With r2SCAN+D3(BJ), we obtain for a sheet of As2O3 [C2] (2 layers) a harmonic mean of the directional hole effective masses of 1.105 m_e.

Calculations on a (11-20)-oriented surface of As3In4P [R-3m] (film 7.9 angstroms in thickness) with r²SCAN yield an E_vac − EF of 4.85 eV.

Calculations on the (101) surface of WPt3Cu2 [P4/mmm] (5.4 Å film) with r²SCAN yield a DOS within ~0.2 eV of EF of 0.688 states/eV per atom.

Calculations on a neutral Si vacancy (5-fold site) in MgNiSi3 [I4mm] (25-atom cell, from the pure elements) with MACE-MPA-0 (machine-learned potential) yield a defect formation enthalpy ΔHf of 0.97 eV.

Calculations on the (001) surface of PdIn4 [P4/nbm] (5.8 Å film) with r²SCAN (remark: doubtful) yield a specific surface energy of 0.50 J/m2.

Calculations on Ta(Ge) in Gd2GeO5 [P21/c] (1-in-4 replacement) with r²SCAN yield a theoretical largest gap near EF of 3.277 eV and a theoretical E_LUMO − E_HOMO of 0.983 eV.

Calculations on neutral N(i) in CuIn4Pd [I422] (24 atoms per supercell) with mBEEF (remark: doubtful) yield a DOS within ~0.4 eV of EF of 0.326 states/eV per atom.

With PET-MAD-S 1.6 (machine-learned potential), we obtain for a (110)-oriented surface of Au3Pd4 [Immm] (film 11.4 angstroms in thickness) a specific surface energy of 1.26 J/m2.

Calculations on a neutral Hf vacancy (site 4 of 4) in Hf4SSeTe6 [Pm] (24-atom cell, from the pure elements) with MACE-MPA-0+D3(BJ) (machine-learned potential) yield a defect formation enthalpy ΔHf of 3.78 eV.

With PBEsol, we obtain for antimony thiophosphate [C2221] a CBM effective mass of 0.49 m_e.

Calculations on SnPb3HgSe5 [Cm] with MACE-MPA-0 (machine-learned potential) yield an E_form of -0.44 eV atom⁻¹.

With r²SCAN, we obtain for InNi2PdSb [P3m1] an E_form of -0.25 eV atom⁻¹.